Computed values

With DFT-r2SCAN, we obtain for the (100) surface of La7Cu16ZnO32 [P1] a surface energy σ of 1.07 J/m2.